At the PBEsol level, ordered Sn<sub>0.5</sub>Ge<sub>0.1</sub>Si<sub>0.4</sub> (space group R3m) ((11-20) biaxial strain, ε = -2%) shows an a of 4.172 angstrom, a unit cell dimension c of 51.72 angstrom, a density of 4.881 g/cm3, a mean NN distance of 2.523 angstrom, a smallest first-neighbour distance of germanium of 2.391 angstrom and a maximum first-shell bond length around germanium of 2.521 angstrom.